formula; symmetry; functional; formation energy from the elements [eV/atom]
TaP; P63mc; DFT (PBEsol); -0.09